r²SCAN+rVV10 with HSE06 band edges predicts that a selenium-on-tin antisite defect in Janus SSeSn (in the growth that favours it most) (remark: further charges may be stable) has a formation energy with Fermi level at valence band top (charge 0) of 0.75 eV. r²SCAN+rVV10 with HSE06 band edges gives Fe on Cd's site in Cd4SeS3 (Pmn21) (site 4b at 0.24 0.66 0.98) a zero phonon line (hole capture at charge 0) of 1.08 eV, a relaxation energy (hole capture at charge 0) of 0.24 eV, a mean phonon energy (hole capture at charge 0) of 32 meV, a lower bound on the Huang Rhys factor (hole capture at charge 0) of 7.6, a classical barrier to nonradiative capture (hole capture at charge 0) of 0.73 eV and an emission peak if radiative (hole capture at charge 0) of 0.84 eV. hybrid DFT (HSE06) gives a pair made of an yttrium dopant on a zirconium site and a nitrogen dopant on an oxygen site in zircon (O₄SiZr) (remark: shallow levels aren't counted) a lowest stable charge of -2 e. r²SCAN+rVV10 gives the (011̄1) surface of magnesium bismuth antimonide (Mg₃BiSb) (P3m1, #156) (Sb-terminated, with Mg beneath, from the bulk band edges) an electron affinity of 4.62 eV.